- RbK2LaBr6 in R3, +1% biaxial strain in the (0001) plane, other dimensions held: HSE06 hybrid DFT theoretical band gap E_g 5.7 eV
- CsRbLi2Zn2O4 in C222: DSH theoretical band gap E_g 5.7 eV
- body-centered cubic Nb, -1% (001) biaxial strain: GGA-PBEsol theoretical band gap E_g 0.0 eV; vs experimental value: unstrained Nb (Im-3m): band gap 0 eV (a metal, no gap)
- V2MoCo9 in No. 164: HISS theoretical band gap E_g 0.0 eV
- BeZnSe2 in No. 160: LC-ωPBE theoretical band gap E_g 8.0 eV
- InGaAl2N4 in No. 12, external pressure of 2.5 GPa: GGA-PBEsol theoretical band gap E_g 2.1 eV
- Sr4O2IBr3 in No. 8: DSH theoretical band gap E_g 6.2 eV
- orthorhombic Sb2Se3 in Pnma: HSE06+D3 theoretical band gap E_g 1.4 eV; vs experimental value: band gap 1.2 eV (orthorhombic, 0 K, approximate)